First-principles data

formula	symmetry	case	method	smallest eigenvalue of the on-site force-constant matrix of Fe [eV/Å²]	on-site force constant of Fe along the intermediate principal axis [eV/Å²]	largest eigenvalue of the on-site force-constant matrix of Fe [eV/Å²]
zinc-blende ZnSe	F-43m	interstitial Fe, charge +1, 3 unpaired electrons	r2SCAN meta-GGA	2.6	2.6	3.8